Calculated properties

Be17Ta2 [R-3m] was studied in DFT (r2SCAN), where its lattice constant a equals 7.347 Å and its lattice constant c equals 10.69 Å. When it is measured, a = 7.388, c = 10.74 Å (Th2Zn17 type).